First-principles data

r2SCAN gives YAg3PdO4 (C2/m) a volume of 15 Å³ per atom.

r2SCAN+U+rVV10 predicts that TiSO4 (Fmm2) has a net moment of 0.0 μB per atom.

r2SCAN predicts that TiSi (I41/amd) (remark: the crystal is unstable) has an energy given off on taking up H2 of 0.15 eV per molecule.

r2SCAN predicts that Zr2FeRh (Fm-3m) has a volume of 17 Å³ per atom.

r2SCAN+U gives LiFeSi2O6 (I-42d) an energy of formation of -2.6 eV per atom.

r2SCAN gives SrFeAlGe2 (P3m1) a bulk modulus of 60 GPa.

r2SCAN gives NbOsIr (I41/amd) a density of 17.26 g/cm³, an energy above competing phases of -25 meV/atom, a cohesive energy of 7.68 eV/atom and a states at Fermi level of 0.52 per eV per atom.

HSE06 predicts that Ba2MgO3 (C2/c) has a calculated least direct gap of 5.08 eV.

r2SCAN predicts that Ga2SiO3 (P-31m) has a density of 4.78 g/cm³, an energy above competing phases of 276 meV/atom, a cohesive energy of 4.97 eV/atom and a states at Fermi level of 0.14 per eV per atom.

PBEsol gives Li4TaV2Mo5N12 (P321) a shear modulus of 185 GPa and a Young's modulus of 446 GPa.

r2SCAN gives Ca2La4Ni3N6 (I4mm) a volume of 17 Å³ per atom.

r2SCAN+rVV10 gives Cd4MnTeSe4 (I-4) an energy of formation of -0.7 eV per atom.